First-principles data

Task: estimate the MACE-MPA-0 (machine-learned potential) result for trigonal CaMgCu$_2$As$_2$ in P-3m1, no. 164.
Answer: wavenumber of the lowest-lying optical phonon at the Brillouin zone centre (negative if imaginary) 46.02 1/cm

Q: What does DFT (PBEsol) give for orthorhombic SnTiVN$_4$ in Cmc2$_1$, no. 36?
A: The wavenumber of the lowest-lying optical phonon at the Brillouin zone centre (negative if imaginary) is 90.87 1/cm.

Task: estimate the PET-MAD-S 1.6 (machine-learned potential) result for orthorhombic MgZnLa$_2$Ge$_2$ in Immm, no. 71.
Answer: wavenumber of the lowest-lying optical phonon at the Brillouin zone centre (negative if imaginary) 64.87 1/cm

Q: What does DFT (PBEsol) give for V5IrSi2 in P-4m2?
A: The wavenumber of the lowest-lying optical phonon at the Brillouin zone centre (negative if imaginary) is 160.8 1/cm.

Q: What does vdW-DF give for rhombohedral HgMgSe$_2$ in R3m, no. 160?
A: The wavenumber of the lowest-lying optical phonon at the Brillouin zone centre (negative if imaginary) is 25.30 1/cm.

Q: What does MACE-MPA-0 (machine-learned potential) give for orthorhombic NbCr$_2$B$_4$ in Immm, no. 71?
A: The wavenumber of the lowest-lying optical phonon at the Brillouin zone centre (negative if imaginary) is 206.4 1/cm.

Task: estimate the SevenNet-l3i5 (machine-learned potential) result for Lu3NiGa2Al3 in P-62m.
Answer: wavenumber of the lowest-lying optical phonon at the Brillouin zone centre (negative if imaginary) 77.02 1/cm

Task: estimate the EAM (force field) result for monoclinic PtAg$_5$ in C2/m, no. 12.
Answer: wavenumber of the lowest-lying optical phonon at the Brillouin zone centre (negative if imaginary) 62.48 1/cm

Task: estimate the PET-OMAD-S (machine-learned potential) result for orthorhombic Ag$_2$SiS$_2$Se in Imm2, no. 44.
Answer: wavenumber of the lowest-lying optical phonon at the Brillouin zone centre (negative if imaginary) 35.95 1/cm

Q: What does PET-MAD-S 1.6 (machine-learned potential) give for orthorhombic PdGeS in Pca2$_1$, no. 29?
A: The wavenumber of the lowest-lying optical phonon at the Brillouin zone centre (negative if imaginary) is 105.5 1/cm.

Q: What does DFT-LDA give for tetragonal Sc$_5$Co$_4$Pb in P4/mmm, no. 123?
A: The wavenumber of the lowest-lying optical phonon at the Brillouin zone centre (negative if imaginary) is 38.99 1/cm.

Q: What does PET-OMAD-S (machine-learned potential) give for hexagonal SrHgAs in P-6m2, no. 187?
A: The wavenumber of the lowest-lying optical phonon at the Brillouin zone centre (negative if imaginary) is 43.09 1/cm.

Task: estimate the PET-OMat-S (machine-learned potential) result for Ni7Al2 in P-3m1.
Answer: wavenumber of the lowest-lying optical phonon at the Brillouin zone centre (negative if imaginary) 98.84 1/cm

Q: What does CAM-B3LYP give for cubic CaLa$_2$O$_4$ in Fd-3m, no. 227?
A: The wavenumber of the lowest-lying optical phonon at the Brillouin zone centre (negative if imaginary) is 52.20 1/cm.

Task: estimate the SevenNet-0 (machine-learned potential) result for orthorhombic Ru$_3$PtNi$_2$ in Cmmm, no. 65.
Answer: wavenumber of the lowest-lying optical phonon at the Brillouin zone centre (negative if imaginary) 13.69 1/cm

Q: What does DFT (PBEsol) give for rhombohedral Sr$_2$PtCd in R3m, no. 160?
A: The wavenumber of the lowest-lying optical phonon at the Brillouin zone centre (negative if imaginary) is 64.11 1/cm.

Task: estimate the DFT (PBEsol) result for rhombohedral Hf$_6$NO in R-3, no. 148.
Answer: wavenumber of the lowest-lying optical phonon at the Brillouin zone centre (negative if imaginary) 90.03 1/cm

Q: What does DFT (PBEsol) give for rhombohedral Cd$_3$ZnSTe$_3$ in R3m, no. 160?
A: The wavenumber of the lowest-lying optical phonon at the Brillouin zone centre (negative if imaginary) is 23.71 1/cm, the strong optical absorption onset E$_{onset}$ at 10 μm⁻¹ is 2.175 eV, the optical reflectivity at a wavelength of 589 nm is 30.05 %, the n at 589 nm is 3.374, the extinction coefficient at 589 nm is 0.403 and the n at 193 nm is 1.465.

Task: estimate the MACE-MPA-0 (machine-learned potential) result for rhombohedral Na$_2$TaBiO$_6$ in R3, no. 146.
Answer: wavenumber of the lowest-lying optical phonon at the Brillouin zone centre (negative if imaginary) 17.54 1/cm

Task: estimate the PET-OMAD-S (machine-learned potential) result for orthorhombic In$_2$AgP in Cmcm, no. 63 (remark: doubtful: it relaxed to a cell whose proportions differ from the given one's by over 8%).
Answer: wavenumber of the lowest-lying optical phonon at the Brillouin zone centre (negative if imaginary) -51.97 1/cm

Q: What does MACE-MPA-0 (machine-learned potential) give for orthorhombic Fe$_3$In$_2$B$_2$ in Cmmm, no. 65?
A: The wavenumber of the lowest-lying optical phonon at the Brillouin zone centre (negative if imaginary) is 68.04 1/cm.

Q: What does DFT (PBEsol) give for rhombohedral Na$_2$Cd$_2$PSb in R3m, no. 160?
A: The wavenumber of the lowest-lying optical phonon at the Brillouin zone centre (negative if imaginary) is 56.32 1/cm.

Task: estimate the HSE06 hybrid DFT result for trigonal HfNbInC in P-3m1, no. 164.
Answer: wavenumber of the lowest-lying optical phonon at the Brillouin zone centre (negative if imaginary) 59.27 1/cm

Q: What does MACE-MPA-0 (machine-learned potential) give for Ni3Fe2Co in Cm?
A: The wavenumber of the lowest-lying optical phonon at the Brillouin zone centre (negative if imaginary) is 150.3 1/cm.